Computed values

At the DFT (r2SCAN) level, Rh3Pt5 (space group I-4m2) shows an E_form of 0.0 eV per atom.
According to HLE16, CdIn2S4 (space group R-3m) (on the lattice of CdBi2S4) has a calculated E_g of 1.4 eV. Experimentally, unstrained CdIn2S4 (spinel, Fd-3m) has a band gap of 2.3 eV.
At the DFT (r2SCAN) level, Nb3Ir (space group Pm-3n) (+2.4% (111) biaxial strain, out-of-plane dimension fixed) shows an average nearest-neighbour interatomic distance of 2.687 Å, a shortest bond length from Nb to its first coordination sphere of 2.615 Å and a maximum first-shell bond length around niobium of 3.218 Å.
According to hybrid DFT (HSE06), PbCu2O3 (space group Cmmm) (on the lattice of CaCu2O3) has a calculated E_g of 0.0 eV.